We ran PBEsol on W₃MoO₁₂ (Pmm2) (at 12 GPa) and found that its mean atomic volume is 13 A^3/atom. We ran PBEsol on FeSi-type chromium monogermanide (+1.5% [111] uniaxial strain) and found that its near-Fermi-level density of states (DOS, window half-width ≈ 0.2 eV) is 0.971 states/eV per atom, its spin polarization P close to the Fermi level is 30.24 %, its maximum spin magnetic moment on a single atom is 0.839 μB, its E(ε) − E(0) is 2.280 meV/atom and its longitudinal stress in uniaxial tension (+) or compression (−) is 3.726 GPa. We ran r2SCAN+D3(BJ) on C₁₆H₁₁ISe (P1) (remark: doubtful) and found that its CBM effective mass is 2.46 m0. When In₂Ga₂ZnCuO₈ (Pm) is calculated with PBEsol, the net magnetization is 0.1 μB/atom.